Calculated properties

With r2SCAN+rVV10, we obtain for an anatase TiO2 supercell of 16 formula units with 1 Sb substituting for Ti and 1 N for O (lowest arrangement found, stress-free, space group Pm) (remark: not checked against measurements) an effective coordination number of Sb of 6, a maximum antimony offset with respect to its site in the ideal structure of 0.03 Å, a maximum oxygen offset with respect to its site in the ideal structure of 0.07 Å and a maximum nitrogen offset with respect to its site in the ideal structure of 0.05 Å.